compound  symmetry  method  remark  result
Sr2Pd4AuSb3  No. 115  r²SCAN  -  states at Fermi level with spin-orbit coupling 0.43 per eV per atom
Au2In2Bi  Cmc21  r²SCAN  -  reflectance (450 nm) 75 %; reflectance (550 nm) 77 %; reflectance (633 nm) 77 %; reflectance (650 nm) 78 %
Pd4Cu3As  No. 139  r²SCAN  -  states at the Fermi level 0.35 per eV per atom
Li2PuZr2S6  No. 12  HSE  -  calculated band gap 0.0 eV
Y4CuTe3  No. 65  r2SCAN+rVV10  -  mean Bader basin volume (Y) 17.3 Å³; mean Bader basin volume (Cu) 32.9 Å³; mean Bader basin volume (Te) 40.0 Å³
LiAgSr2Br6  No. 146  r2SCAN+rVV10  -  hole mass (in the ab plane) 4.9 m_e; hole mass (along c) 2.2 m_e
PdCuAu  No. 107  r²SCAN  metallic, and in good metals electrons carry most of the heat  electronic thermal conductivity by Wiedemann Franz at 300 K 340 W/(m K); bulk over shear modulus 4.16; longitudinal sound speed 3.99 km/s; transverse sound speed 1.70 km/s; mean sound speed 1.92 km/s; Debye temperature 234 K; minimum lattice thermal conductivity 0.69 W/(m K)
Ag2CdSiSe2S2  No. 5  r²SCAN  -  electrons per atom (filled shells, Ag 4d) 9.9; band centre from the valence band top (filled shells, Ag 4d) -3.22 eV; electrons per atom (filled shells, Cd 4d) 10; band centre from the valence band top (filled shells, Cd 4d) -8.56 eV; electrons per atom (filled shells, Si 3p) 2.2; electrons per atom (filled shells, Se 4p) 4.8
SrZnAsBr  No. 166  HSE  -  calculated band gap 1.4 eV
BaMg2AgGa  I4mm  r²SCAN  -  electrons per atom (filled shells, Ga 4p) 3.6; band centre from the Fermi level (filled shells, Ga 4p) -1.38 eV
Nb5VRh2  No. 115  r²SCAN  -  width of hyperbolic range 0.00 eV; mean interband ε2 from 800 to 2500 nm 70
BaMg2Zn2Sn2  No. 166  r²SCAN  metallic, and in good metals electrons carry most of the heat  bulk over shear modulus 1.82; longitudinal sound speed 3.73 km/s; transverse sound speed 2.10 km/s; mean sound speed 2.34 km/s; Debye temperature 238 K; minimum lattice thermal conductivity 0.52 W/(m K)
Li2CaIn  No. 225  r²SCAN  -  states at the Fermi level per eV per atom of its element (Ca 3d) 0.87; states at the Fermi level per eV per atom of its element (In 5s) 0.014; states at the Fermi level per eV per atom of its element (In 5p) 1.51
CuFeCrO4  No. 91  r2SCAN+U  -  hole mass (in the ab plane) 9.7 m_e; hole mass (along c) 7.2 m_e
LaScZn4  No. 191  r²SCAN  -  reflectance (450 nm) 55 %; reflectance (550 nm) 50 %; reflectance (633 nm) 50 %; reflectance (650 nm) 51 %
LaY2ScIn4  No. 166  r²SCAN  -  permittivity at 633 nm (ε1) -5.5; permittivity at 633 nm (ε2) 23